Calculated properties

Calculations on a short-circuited metal-insulator-metal stack (metal: Ni(111), insulator: wurtzite Al0.67Sc0.33N(0001)) (8 cation planes thick, ordered alloy with zigzag chains of the rarer cation, fcc Ni strained to fit the film, abrupt single-domain model, at the interface the polarization points away from) with r2SCAN+rVV10 (remark: not checked against measurements) yield an areal density of contacts from the film's Sc to the electrode's Ni of 15.7 per nm², a shortest length of contacts from the film's Sc to the electrode's Ni of 2.57 Å and a mean length of contacts from the film's Sc to the electrode's Ni of 2.98 Å.